Within HSE06, Na₂Mg₅Al₁₈O₃₂F₂ (C2/m) is found to have a calculated band gap of 5.70 eV.
Within HSE06+D3, CdIn2Se4 (R-3m) is found to have a formation energy of -0.63 eV per atom.
Within HSE06, TlCu₃S₂ (C2/m) is found to have a calculated band gap of 1.16 eV.
Within the study of a defect (r²SCAN, against HSE06's band edges), interstitial Cu in Ca4Ti3O10 (Pbca) is found to have a defect's formation energy in mid-gap, under the growth that favours it of 1.61 eV and a mid-gap cost of interstitial Cu from its element of 1.61 eV.
Within r²SCAN, NbSb2 (C2/m) is found to have a formation energy of -0.32 eV per atom.
MgAl2SnN4 (I-4) was studied in r²SCAN, where its calculated band gap equals 2.64 eV.
Within r²SCAN, ThZnAsN (P4/nmm) is found to have a formation energy of -1.32 eV per atom.
Within a search for surface states (r²SCAN), ZnAl2SiN4 (Pc) is found to have a calculated part of the gap that surface states fill of 1.35 eV, a calculated reach of filled surface states into the gap of 0.50 eV and a calculated reach of empty surface states into the gap of 0.84 eV.